Compound, System, Method, Remark, Result
"CaSnO3/LaAl0.5In0.5O3 heterostructure, pseudomorphic on SrTiO3(001)", -, a dielectric-dependent hybrid+SOC, -, valence band offset ΔEv (positive if lower in the second layer) -0.608 eV; calculated Eg(first layer) 5.189 eV; calculated Eg(second layer) 6.431 eV
InAs0.5625P0.4375/In0.6875Al0.3125P on InP(001), -, HSE06+SOC, -, conduction band offset ΔEc (positive if lower in the first layer) 0.679 eV; valence band offset ΔEv (positive if lower in the second layer) 0.389 eV; calculated Eg(first layer) 0.767 eV; calculated Eg(second layer) 1.835 eV
"interfacial sulfur impurity on silicon lattice sites, MoSi2(001) on Si(110)", 0.8×10¹⁴ per cm², DFT-r2SCAN, an idealized interface; this method failed its lab check, change in electron barrier height upon doping -0.04 eV
TiN(111)/GaN(10-10) interface with Zn substituted for Ga, 3.03×10¹⁴ per cm², DFT-HSE06, the reference site may not be converged; a lone dopant may differ; an idealized interface; the same calculation in r2SCAN failed its lab check on Si and Ge, dopant energy at the interface relative to that in bulk GaN -2.00 eV
1L-SnSe2 on a Rh(111) electrode, -, r2SCAN+rVV10 with HSE06 band edges, "the sheet didn't stay whole; this method failed a lab check: a barrier's change between two contacts, against spectra", barrier height ΦBn 0.079 eV; barrier height ΦBp 1.356 eV
CuInSe2(110)/BeTe(110) interface, -, DFT-HSE06, this method missed its lab check, conduction band offset ΔEc (positive if lower in the substrate) -1.83 eV
PaIr3(100) with a LaS(100) overlayer, -, r2SCAN+rVV10, -, work of separation per unit area 3.29 J/m²; shortest interfacial contact distance 3.03 Å; Φ(film) − Φ(substrate) -3.06 eV
Sc2O2S(0001) with a NbP(101) overlayer, -, r2SCAN+rVV10, this method failed a lab check: work of separation, work of separation per unit area 1.14 J/m²